## rhombohedral Zn<sub>3</sub>InAlO<sub>6</sub> (R3m)
an optimally tuned hybrid (PBE-based, with a spin-orbit correction) results
calculated difference between the minimum direct gap and the fundamental gap with the optimally tuned hybrid functional: 0.00 eV

## monoclinic MgCdZn<sub>2</sub>P<sub>4</sub> (P2<sub>1</sub>)
an optimally tuned hybrid (PBE-based, with a spin-orbit correction) results
calculated difference between the minimum direct gap and the fundamental gap with the optimally tuned hybrid functional: 0.22 eV

## half-Heusler LiMgP (F-43m)
an optimally tuned hybrid (PBE-based) results
calculated difference between the minimum direct gap and the fundamental gap with the optimally tuned hybrid functional: 1.19 eV
optimally tuned α<sub>SR</sub>: 30.1 %
spread of the Wannier function used for tuning: 2.78 Å²

## rhombohedral CaZnO<sub>2</sub> (R-3m)
an optimally tuned hybrid (PBE-based, with a spin-orbit correction) results
calculated difference between the minimum direct gap and the fundamental gap with the optimally tuned hybrid functional: 0.62 eV

## rhombohedral HgAsP (R3m)
an optimally tuned hybrid (PBE-based, with a spin-orbit correction) results
calculated difference between the minimum direct gap and the fundamental gap with the optimally tuned hybrid functional: 0.62 eV

## rhombohedral AlH<sub>3</sub> (R-3c)
an optimally tuned hybrid (PBE-based) results
calculated difference between the minimum direct gap and the fundamental gap with the optimally tuned hybrid functional: 0.15 eV
optimally tuned α<sub>SR</sub>: 42.4 %
spread of the Wannier function used for tuning: 1.16 Å²

## tetragonal Ag<sub>2</sub>ZnSiTe<sub>4</sub> (I-4)
an optimally tuned hybrid (PBE-based, with a spin-orbit correction) results
calculated difference between the minimum direct gap and the fundamental gap with the optimally tuned hybrid functional: 0.00 eV

## rhombohedral Sc<sub>3</sub>AlO<sub>6</sub> (R-3)
an optimally tuned hybrid (PBE-based) results
calculated difference between the minimum direct gap and the fundamental gap with the optimally tuned hybrid functional: 0.04 eV
optimally tuned α<sub>SR</sub>: 28.4 %
spread of the Wannier function used for tuning: 1.03 Å²

## tetragonal Ba<sub>2</sub>GeSb<sub>4</sub>S<sub>10</sub> (P4<sub>2</sub>/mbc)
an optimally tuned hybrid (PBE-based, with a spin-orbit correction) results
calculated difference between the minimum direct gap and the fundamental gap with the optimally tuned hybrid functional: 0.00 eV

## YScO4H2 (R-3m)
an optimally tuned hybrid (PBE-based, with a spin-orbit correction) results
calculated difference between the minimum direct gap and the fundamental gap with the optimally tuned hybrid functional: 0.26 eV

## tetragonal ScTaO<sub>4</sub> (P-42<sub>1</sub>m)
an optimally tuned hybrid (PBE-based, with a spin-orbit correction) results
calculated difference between the minimum direct gap and the fundamental gap with the optimally tuned hybrid functional: 0.33 eV

## luzonite-type In<sub>0.25</sub>Ga<sub>0.75</sub>N
an optimally tuned hybrid (PBE-based, with a spin-orbit correction) results
calculated difference between the minimum direct gap and the fundamental gap with the optimally tuned hybrid functional: 0.00 eV